First-principles data

DFT-r2SCAN predicts that an O atom (neighbours Ga at 1.89 Å (which has 4 O), Ga at 2.05 Å (5 O), In at 2.32 Å (5 O), In at 2.35 Å (5 O); 2.8 Å from the defect) at an O vacancy (charge 0; the missing O was bonded to 3 In and 1 Zn; nearest metals Zn at 1.6 Å, In at 1.6 Å, In at 2.3 Å, In at 2.5 Å and Ga at 3.6 Å) in amorphous InGaZnO4 (remark: not checked against measurements; a learned potential made the glass; with the core hole its sign may differ) has an initial-state O 1s core-level shift (CLS) from the mean O binding energy in the defect-free film of 0.44 eV and an initial-state contribution to the O 1s binding energy shift, referenced to the same atom with no defect present of 0.30 eV.